Computed values

We ran r2SCAN+rVV10 on C21H15FO2S (space group P21) and found that its electron effective mass is 10.00 mₑ.
When CaAuInAl (space group C2/m) is calculated with DFT (r2SCAN), the Al 3p electron count per atom (filled states) is 2.6 and the normalized first moment of the occupied Al 3p projected density of states about E_F is -2.97 eV.